Calculations on In4Ga2P3SbAs2 in Cm with r2SCAN meta-GGA (remark: doubtful: it includes the strain energy of another functional's geometry) yield a formation energy referenced to the Cm phases of In4Ga2P3Sb3 and In4Ga2P3As3 of 12.71 meV atom⁻¹.